When monoclinic Cd4SSe3 [Cm] is calculated with RPBE, the hole effective mass m_h* harmonically averaged over directions is 0.255 m0.